Ti2Cu3P4 (Pm) by r2SCAN → net magnetization 0.0 μ_B/atom
yttrium orthoaluminate (Imma) by r2SCAN+rVV10 → net magnetization 0.0 μ_B/atom